Simulation summary

beta-HfMo₂O₈(110) surface (C2/c), O-terminated, with half a plane of Mo, O, O, 2 O and MoO beneath by r2SCAN -> displacement of surface oxygen atoms away from the middle of the slab -0.54 Å
TlP₅ (thallium phosphide) (Pmc2₁), (010) surface plane, Tl-terminated, with P beneath by r2SCAN -> displacement of surface thallium atoms away from the middle of the slab -0.10 Å
Ba5Se4S (Immm), (010) surface, ending in Ba5Se4S over Ba5Se4S by r²SCAN+rVV10 -> displacement of surface barium atoms away from the middle of the slab -0.06 Å, displacement of surface selenium atoms away from the middle of the slab -0.01 Å, displacement of surface sulfur atoms away from the middle of the slab -0.14 Å
intermetallic Sc₃Pt₂Au(110) surface (P4/mmm), Sc₃Pt₂Au-terminated, with Sc₃Pt₂Au beneath by r2SCAN -> displacement of surface scandium atoms away from the middle of the slab 0.03 Å, displacement of surface platinum atoms away from the middle of the slab -0.24 Å, displacement of surface gold atoms away from the middle of the slab -0.15 Å
cotunnite (PbCl₂) (Pnma), (100) surface plane, Cl-terminated, with Cl and Pb beneath by r²SCAN+rVV10 -> displacement of surface chlorine atoms away from the middle of the slab -0.29 Å
K₃DyAs₂S₈(010) surface (C2/c), terminated by K (out of KS₂), with half a plane of K, 2 S (out of KS₂) and 2 As beneath by r²SCAN+rVV10 -> displacement of surface potassium atoms away from the middle of the slab -0.36 Å
Y5Fe2Te2 (Cmcm), (001) surface, ending in Te over Y by r²SCAN+rVV10 -> displacement of surface tellurium atoms away from the middle of the slab -0.06 Å
Tl3SbS4 (P-1), (001) surface, ending in Tl over S by r²SCAN+rVV10 -> displacement of surface thallium atoms away from the middle of the slab -0.33 Å
ZnSe₂O₅(110) surface (C2/c), Se-terminated, with O beneath by r2SCAN -> displacement of surface selenium atoms away from the middle of the slab -0.24 Å
C₉H₁₁Cd₂NO₁₃(001) surface (P-1), terminated by half a plane of H, with H₂O beneath by r²SCAN+rVV10 -> displacement of surface hydrogen atoms away from the middle of the slab 0.18 Å
ordered Sr₀.₅Ca₀.₅Au₂(10-12) surface (P6/mmm), Au-terminated, with Au and SrCa beneath by r2SCAN -> displacement of surface gold atoms away from the middle of the slab -0.26 Å
Ba₃Ti₂O₇ (barium titanium oxide) (I4/mmm), (100) surface plane, Ba₃Ti₂O₇-terminated, with Ba₃Ti₂O₇ beneath by r2SCAN -> displacement of surface titanium atoms away from the middle of the slab -0.17 Å, displacement of surface barium atoms away from the middle of the slab -0.07 Å
CaRh₃B₂ (calcium rhodium boride) (P6/mmm), (0001) surface plane, terminated by half a plane of CaB₂, with 3 Rh beneath by r2SCAN -> displacement of surface calcium atoms away from the middle of the slab 0.22 Å, displacement of surface boron atoms away from the middle of the slab -0.26 Å
RuSbAs(100) surface (Pmn2₁), RuSbAs-terminated, with RuSbAs beneath by r2SCAN -> displacement of surface ruthenium atoms away from the middle of the slab -0.16 Å, displacement of surface antimony atoms away from the middle of the slab 0.07 Å, displacement of surface arsenic atoms away from the middle of the slab -0.14 Å
orthorhombic Y₃Ge₅(010) surface, Ge-terminated, with Y beneath by r2SCAN -> displacement of surface germanium atoms away from the middle of the slab -0.01 Å
La₃CuO₆ (lanthanum copper oxide) (P2/m), (110) surface plane, O-terminated, with O and LaO beneath by r2SCAN -> displacement of surface oxygen atoms away from the middle of the slab -0.28 Å
PuWC₂ (plutonium tungsten carbide) (Pnma), (100) surface plane, C-terminated, with C and PuW beneath by r2SCAN -> displacement of surface carbon atoms away from the middle of the slab -0.21 Å
intermetallic HfRuIrGa(110) surface (F-43m), HfRuIrGa-terminated, with HfRuIrGa beneath by r2SCAN -> displacement of surface hafnium atoms away from the middle of the slab 0.04 Å, displacement of surface ruthenium atoms away from the middle of the slab -0.10 Å, displacement of surface iridium atoms away from the middle of the slab -0.12 Å, displacement of surface gallium atoms away from the middle of the slab 0.14 Å
Ni₃P₂ (nickel phosphide) (C2/m), (100) surface plane, terminated by half a plane of Ni, with P beneath by r2SCAN -> displacement of surface nickel atoms away from the middle of the slab -0.95 Å
CaNiAs (calcium nickel arsenide) (P-6m2), (0001) surface plane, terminated by half a plane of Ca, with NiAs beneath by r2SCAN -> displacement of surface calcium atoms away from the middle of the slab -0.42 Å
ordered Ga₀.₂Al₀.₈Sb(110) surface (Imm2), terminated by half a plane of Ga, with Sb beneath by r²SCAN+rVV10 -> displacement of surface gallium atoms away from the middle of the slab -0.96 Å
gamma-BaP₂O₆(100) surface, O-terminated, with O and Ba beneath by r2SCAN -> displacement of surface oxygen atoms away from the middle of the slab -0.03 Å
AgMo₃O₆(PO₄)₂(10-1) surface (P2₁/m), terminated by Ag (out of AgMo), with 2 O, Mo, O, O, O, O, Mo (out of AgMo) and P beneath by r²SCAN+U -> displacement of surface silver atoms away from the middle of the slab -1.20 Å
MgHg₂Te₃ (magnesium mercury telluride) (Cmc2₁), (010) surface plane, MgHg₂Te₃-terminated, with MgHg₂Te₃ beneath by r²SCAN+rVV10 -> displacement of surface mercury atoms away from the middle of the slab -0.70 Å, displacement of surface tellurium atoms away from the middle of the slab 0.24 Å, displacement of surface magnesium atoms away from the middle of the slab -0.72 Å